Simulation summary

compound; system; functional; remark; C_Q(¹⁷O) [MHz]
amorphous InGaZnO₄ cooled from the melt at 3 K/ps; O atom (bonded to 1 In, 1 Ga and 2 Zn at 1.86 to 2.24 Å), non-defective cell, melt-quench realization 8; HSE06 on r2SCAN geometries; "such values missed their lab check; a learned potential made the glass"; 2.85